amorphous InGaZnO4 of low density (5.53 g/cm³), In atom (bonded to 4 O and 1 H; to 5 O without the defect; 1.91 Å from the defect) at an O vacancy holding two H (charge +2; as one H on metal and a hydroxyl; the missing O was bonded to 1 In, 1 Ga and 1 Zn; nearest metals Zn at 1.9 Å, In at 2.1 Å, Ga at 2.7 Å, Zn at 3.4 Å and Zn at 3.4 Å)
functional: LAK on r2SCAN geometries
remark: such values missed their lab check, which had only other elements; a learned potential made the glass
C_Q (e²qQ/h) of ¹¹⁵In: 257 MHz